Computed values

According to transition-state theory on RPBE//r2SCAN+rVV10, the reaction Si-H* + HfCl4 → Si-Cl* + HfHCl3 (ligand's swap with surface hydrogen) on H-terminated Si(100)-(2×1) with one H per dimer atom (surface cell area 1.18 nm²) (remark: not checked against measurements; the products lie above the transition state) has a decadic logarithm of the rate per available site in 1/s, from the gas phase over the barrier, at 1 Torr and 100 °C of -21.4, a decadic logarithm of the rate per available site in 1/s, from the gas phase over the barrier, at 1 Torr and 200 °C of -16.8, a decadic logarithm of the rate per available site in 1/s, from the gas phase over the barrier, at 1 Torr and 300 °C of -13.7 and a decadic logarithm of the rate per available site in 1/s, from the gas phase over the barrier, at 1 Torr and 400 °C of -11.5. According to transition-state theory on rev-vdW-DF2//r2SCAN+rVV10, the reaction O-HfCl2(OH)* + H2O → O-HfCl(OH)2* + HCl (co-reactant's ligand exchange; following O-H* + HfCl4 → O-HfCl3* + HCl and then O-HfCl3* + H2O → O-HfCl2(OH)* + HCl; the grafted Hf is bonded to one O and one OH of the surface) on OH-terminated α-cristobalite SiO2(101), 4.9 single SiOH/nm² (surface cell area 1.63 nm²) (remark: r2SCAN+rVV10 missed its lab check on barriers; the products lie above the transition state) has a decadic logarithm of the rate per available site in 1/s, from the gas phase over the barrier, at 1 Torr and 100 °C of 2.1, a decadic logarithm of the rate per available site in 1/s, from the gas phase over the barrier, at 1 Torr and 200 °C of 2.2, a decadic logarithm of the rate per available site in 1/s, from the gas phase over the barrier, at 1 Torr and 300 °C of 2.3, a decadic logarithm of the rate per available site in 1/s, from the gas phase over the barrier, at 1 Torr and 400 °C of 2.4, a log10[k(100 °C)/s⁻¹], starting from the adsorbed state of 2.6 and a log10[k(200 °C)/s⁻¹], starting from the adsorbed state of 5.0.